Computed values

Calculations on As on Si's site next to interstitial H in 4H-SiC (space group P63mc) (4H polytype, charge 0, Cs symmetry) with RPBE at r2SCAN's lattice yield a mean distance from H to 3 Si neighbours (for the defect's H) of 1.809 Å.